{"compound": "B4Fe2Mo", "space_group": "Immm, No. 71", "method": "DFT (r2SCAN)", "bulk modulus B [GPa]": 261}
{"compound": "Fe5O8Si", "space_group": "R3m, No. 160", "method": "r2SCAN+U", "bulk modulus B [GPa]": 184}
{"compound": "InSbSn2", "space_group": "I-42d, No. 122", "method": "r2SCAN+rVV10", "bulk modulus B [GPa]": 42}
{"compound": "AgCu3Se3", "space_group": "R-3, No. 148", "method": "DFT (r2SCAN)", "bulk modulus B [GPa]": 56}